gas-phase ligand exchange between HfCl4 and GeH4 to form HfHCl3 and GeH3Cl by ωB97X-D3(BJ) → length of the newly formed Hf–H bond in the first product 1.83 Å, Mayer bond order of the new Hf-H bond in the first product 0.98, Hirshfeld atomic charge of hafnium in product 1 0.66 e, r(Ge–Cl) for the bond formed in the second product 2.15 Å, MBO of the newly formed Ge–Cl bond in product 2 1.01, net charge on Ge in the second product from Hirshfeld population analysis 0.33 e
gas-phase ligand exchange between HfHF3 and BH3 to form HfH2F2 and BH2F by ωB97X-D3(BJ) → length of the newly formed Hf–H bond in the first product 1.85 Å, Mayer bond order of the new Hf-H bond in the first product 0.97, Hirshfeld atomic charge of hafnium in product 1 0.87 e, r(B–F) for the bond formed in the second product 1.32 Å, MBO of the newly formed B–F bond in product 2 1.21, net charge on B in the second product from Hirshfeld population analysis 0.26 e
gas-phase ligand exchange between HfH(CH3O)3 and BH3 to form HfH2(CH3O)2 and BH2OCH3 by ωB97X-D3(BJ) → length of the newly formed Hf–H bond in the first product 1.87 Å, Mayer bond order of the new Hf-H bond in the first product 0.95, Hirshfeld atomic charge of hafnium in product 1 0.74 e, r(B–O) for the bond formed in the second product 1.34 Å, MBO of the newly formed B–O bond in product 2 1.38, net charge on B in the second product from Hirshfeld population analysis 0.19 e